Calculated properties

Crystal & Symmetry & System & Theory & Result \\
\hline
As4 Ca3 Cu2 Mn2 & P-3m1 & Zn on the As site (ZnAs) (3-fold site), sublattice concentration 1/12 & PBEsol+DMFT & largest lasting moment of a d shell in the paramagnet 3.836 μB; largest instantaneous moment of a d shell 3.938 μB \\
RbMnSe2 & I-4m2 & (100) surface, 7.9 Å film & DFT (PBEsol) & density of states within about 0.2 eV of the Fermi level 0.469 states/eV per atom; spin polarisation near the Fermi level 92.06 %; largest spin moment on one atom 3.762 μB \\